DFT results

Calculations on CuK5Sb2 (R-3m) (ε_biaxial = +1.2%, strain plane (0001) in the ordered-cell basis) with PBE yield a calculated widest band gap in the vicinity of the Fermi level of 0.839 eV and a calculated E_gap (HOMO-LUMO) of 0.839 eV.

Calculations on a substitutional Pb impurity at the Li site in LiNaNbO6Ta (R3) (1 out of 4) with PBE yield a lattice constant a of 5.540 Å, a c of 13.88 Å, a doped-site bond distance d_avg, averaged over the 6 nearest neighbours of 2.586 Å and a per-atom volume change ΔV/V0 of 5.157 %.

With PBEsol, we obtain for the (11-20) surface of WSiC2 (P63mc) (4.6 Å film) an average nearest-neighbor distance of 1.864 Å, a slab thickness between the outermost nuclei of 3.258 Å and a smallest interatomic separation of 1.802 Å.

With PBEsol, we obtain for ordered Mg0.5Zn0.5F2 (I4_1md) a polycrystalline transverse sound velocity of 3.232 km s⁻¹ and a ΘD (elastic) of 480.2 K.

Calculations on the (010) surface of Cd3HgTe4 (Cm) (11.5 Å film) with LDA yield an ionization potential (IP) of 5.36 eV.

Calculations on the (100) surface of GeSnO4 (Cmmm) (6.5 Å film) with MACE-MPA-0+D3(BJ) (machine-learned potential) yield a surface energy σ of 1.13 J/m2.

With optB88-vdW, we obtain for a sheet of 2H-tungsten ditelluride (P6_3/mmc) (2 ML) an ionization potential (IP) of 4.82 eV.

Calculations on a substitutional Zn impurity at the Fe site (site 3 of 4) in Fe5Ni3 (C222) (5% Zn doping, in-plane biaxial strain of +2%, (001) orientation (pseudocubic {110})) with PBEsol yield a lattice constant a of 5.027 Å, a b-axis lattice constant of 7.319 Å, a c of 4.896 Å, a doped-site bond distance d_avg, averaged over the 12 nearest neighbours of 2.529 Å and a per-atom volume change ΔV/V0 of 0.449 %.

Calculations on a substitutional N impurity at the O site (site 1 of 4) in ordered Sn0.5Si0.5O2 (P2_1) (1 out of 16) with PBEsol yield a lattice constant a of 5.414 Å, a b-axis lattice constant of 4.225 Å, a c of 7.801 Å, an average distance from the dopant site to its nearest neighbor of 1.735 Å and a per-atom volume change ΔV/V0 of 1.253 %.

With LDA, we obtain for the Co3O6PdPt2(0 1 0) surface (C2/m) (8.4 Å thin film) (remark: doubtful: it includes the strain energy of another functional's geometry) a surface energy σ of 2.20 J/m2.

Calculations on the iron palladium(10-10) surface (R-3m) (3.9 Å thin film) with PBE yield a work function of 4.55 eV.

With rigid-ion Morse (force field), we obtain for O7Sc2SiTi (Cm) (remark: without LO-TO splitting) a highest optical phonon frequency at Γ of 1002 1/cm.

With PBE, we obtain for the Al2GaSiSr(11-20) surface (P-3m1) (8.4 Å thin film) a surface energy σ of 0.75 J/m2.

With PBEsol, we obtain for Ta3V2C5 (Immm) a volume of 10.2 Å³/atom.

With PBEsol, we obtain for the (11-20) surface of Mg2LaTaO6 (R-3) (5.6 Å film) a surface energy σ of 0.97 J/m2.

Calculations on Ta substituting for Nb (next to 4 S and 2 Se) in NbWSSe3 (Pmm2) (1 in 4) with GFN1-xTB (tight binding) (remark: doubtful: the cells may differ in a second way, such as a distortion that only some of them made, so their differences needn't come from the stated change) yield a DOS near EF (about ±0.4 eV) of 0.515 states/eV per atom.

With PBEsol, we obtain for Al2CdGa2O8Zn (Imm2) a volume of 10.5 Å³/atom.

Calculations on a substitutional Ga impurity at the Pb site in rocksalt lead sulfide (1 out of 16) with HSE06 yield a calculated E_gap (HOMO-LUMO) of 0.000 eV.

With PBE, we obtain for ordered Zr0.25Ti0.75O2 (C222) a lattice constant a of 5.448 Å, a b-axis lattice constant of 10.02 Å and a c of 5.455 Å.

Calculations on a sheet of GeSeSnTe (Pmc2_1) (layer count 1) with PBEsol (remark: doubtful) yield an EA of 3.53 eV.

Calculations on AlAsGaSb (P3m1) with LAK (remark: doubtful: it includes the strain energy of another functional's geometry) yield a formation energy from the elements of -0.35 eV atom⁻¹.

Calculations on the neutral N self-interstitial in MoN2Ta (P-3m1) (cell size N_atoms = 36) with LDA yield a maximum host-atom displacement of 0.535 Å.

Calculations on C substituting for N (next to 1 Al and 3 Ga) in GaAlN2 (R3m) (1 in 14) with PBEsol (remark: doubtful: it includes the strain energy of another functional's geometry) yield an energy of substitution of 4.18 eV.

With PBE+D3(BJ), we obtain for ordered NbS1.5Se0.5 (P3m1) (remark: doubtful) a DOS near EF (about ±0.4 eV) of 0.690 states/eV per atom.